Crystal	Symmetry	Functional	Calculated band gap [eV]
HgCdS2	P3m1	r2SCAN	0.57